Calculated properties

| Compound | Symmetry | System | Theory | Remark | Result | experiment |
|---|---|---|---|---|---|---|
| GeSi2N4 | P21/m | +1.5% equibiaxial strain in (001) | GGA-PBEsol | - | cell volume per atom 11.3 Å^3/atom | - |
| SnCdO2 | - | 2D slab | PET-MAD-S 1.6 (machine-learned potential) | - | minimum optical phonon frequency ω_min at the Γ point (imaginary modes negative) 109.0 cm-1 | - |
| LaPd2Ge2 | I4/mmm | at 6 GPa | r²SCAN | - | minimum optical phonon frequency ω_min at the Γ point (imaginary modes negative) 60.68 cm-1 | - |
| Cd7ZnTe8 | P3m1 | - | PET-OMat-S (machine-learned potential) | - | cell volume per atom 35.5 Å^3/atom | - |
| TaNb3N4 | Pm | - | AM05 | doubtful: it includes the strain energy of another functional's geometry | E_form -0.82 eV per atom | - |
| NbWAl10 | P312 | +3% equibiaxial strain in (0001) | rVV10 | - | DOS within ~0.4 eV of EF 0.315 states/eV per atom | - |
| copper indium ditelluride | C2/m | -1% equibiaxial strain in (100) | GGA-PBE | - | a 7.238 angstrom; cell parameter along the b axis 4.108 angstrom; c 7.131 angstrom; density 7.187 g/cm^3; mean nearest-neighbour (NN) spacing 2.854 angstrom; minimum first-shell coordination distance d_min of In 3.044 angstrom | unstrained CuInTe2 (chalcopyrite, I-42d): density 6.1 g/cm³ |
| GeSc2Se4 | - | 2D slab, isotropic in-plane strain of -1.5% | rev-vdW-DF2 | - | calculated electronic band gap 0.15 eV | - |